Simulation summary

Compound	Space group	System	Theory	Remark	Result
ordered Cd0.5Zn0.5S0.75Se0.25	P3m1	-	HSE12	-	theoretical bandgap 2.17 eV
MgZn3Te4	P-43m	-1.5% biaxial strain in the (110) plane	GGA-PBEsol	-	V/N 28.7 Å³ per atom
Mg2C	Fm-3m	-	r2SCAN meta-GGA	-	V/N 13.3 Å³ per atom
AuSn	Pnma	-	GGA-PBEsol	-	DOS within ~0.2 eV of E_F 0.419 states/eV per atom
YTi2Rh3	P4/mmm	-	GGA-PBEsol	without LO-TO splitting	highest Γ-point phonon frequency 279 1/cm
α-ZrCr2	-	-	GGA-PBEsol	without LO-TO splitting	highest Γ-point phonon frequency 348 1/cm
LuNbS2O2	C2	-	GGA-PBEsol	doubtful: the cell and its end members may not have kept one structure	alloy formation enthalpy from the C2/c parent compounds LuNbO4 and LuNbS4 145.7 meV atom⁻¹
Cs2HgSnTe4	I-42m	-	DFT-LDA	-	V/N 35.8 Å³ per atom
HfSc3Ta4Ga4	I4mm	-1.5% uniaxial strain along [100]	r2SCAN meta-GGA	-	DOS within ~0.4 eV of E_F 0.648 states/eV per atom; strain energy E_s 3.679 meV atom⁻¹; uniaxial stress σ (positive in tension) -3.988 GPa
VPt	P21/m	-	HSE06 hybrid DFT	without LO-TO splitting	highest Γ-point phonon frequency 254 1/cm
Hf4CN3	P4/mmm	-	MACE-MPA-0 (machine-learned potential)	-	bulk modulus B_0 287 GPa
KCsO	P4/nmm	-	HSE06 hybrid DFT	-	crystallographic density D_x 3.689 g/cc; average nearest-neighbor distance 2.590 angstrom; a 5.017 angstrom; length of lattice vector c 6.725 angstrom; average of the 8 shortest interatomic distances from the Cs site 3.258 angstrom